First-principles data

[HSE06 hybrid DFT] hexagonal gallium nitride, As(N)–Mn(Ga) center, charge +1, spin 3/2, about Cs symmetry, nucleus: Ga with 4 N at 1.94 to 1.99 Å, 3.19 Å from the atom with the most spin, mean of 2 alike (remark: the isotropic part lacks core polarization): isotropic hf interaction constant a of ⁶⁹Ga = 13.5 MHz, b(⁶⁹Ga) (axial hf term, A∥ = a + 2b) = 0.65 MHz
[r2SCAN on HSE06 geometries] β-gallium oxide (C2/m, no. 12), Ca(Ga)–V(O) center, charge +2, spin 1/2, on the Ga site with 4 O at a mean 1.84 Å and the O site with 3 Ga at a mean 1.91 Å, about C1 symmetry, nucleus: Ga with 4 O at 1.81 to 1.90 Å, 1.9 Å from the atom with the most spin (remark: the isotropic part lacks core polarization; in a test radical the isotropic part was over 25% off the all-electron value): isotropic hf interaction constant a of ⁶⁹Ga = -73.4 MHz, b(⁶⁹Ga) (axial hf term, A∥ = a + 2b) = -1.42 MHz